First-principles data

At the r2SCAN level, an O atom (bonded to 1 Ga and 3 Zn at 1.89 to 2.23 Å) in amorphous ternary oxide containing gallium and zinc in a mole ratio of 1 to 5 (undefected host, quenched structure no. 3) (remark: such values missed their lab check; a learned potential made the glass) shows a NQCC C_Q for ¹⁷O of 2.69 MHz and an EFG asymmetry parameter η of 0.42.
At the HSE06 on r2SCAN geometries level, an O atom (neighbours In at 2.08 Å (which has 5 O), In at 2.15 Å (6 O), In at 2.16 Å (6 O); 2.51 Å from the defect) at interstitial H (charge -1; as H on metal; nearest metals In at 1.9 Å, Zn at 2.0 Å, In at 2.2 Å, In at 3.2 Å and In at 3.2 Å) in amorphous ternary oxide containing indium and zinc in a mole ratio of 1 to 2 (remark: such values missed their lab check; a learned potential made the glass; usually not the lowest form at this charge) shows a NQCC C_Q for ¹⁷O of 5.89 MHz and an EFG asymmetry parameter η of 0.49.